Within transition-state theory on r²SCAN+rVV10, the reaction O-H* + HfCp(NMe2)3 → O-Hf(C5H5)(NMe2)2* + HNMe2 (HfCp(NMe2)3 = (cyclopentadienyl)tris(dimethylamido)hafnium) on (-111) facet of monoclinic HfO<sub>2</sub> bearing 2.3 terminal and 2.3 bridging hydroxyl (OH) groups per square nanometer (1.31 nm² cell, gas at 10 Pa) (remark: not checked against measurements) is found to have an Arrhenius activation energy for product desorption into the gas phase at 250 °C of 0.64 eV, a log10(ν<sub>des</sub> / s⁻¹) of the gaseous product at 250 °C of 18.5 and a log10 k<sub>des</sub> (k<sub>des</sub> in s⁻¹) for the gaseous product at 250 °C of 12.3.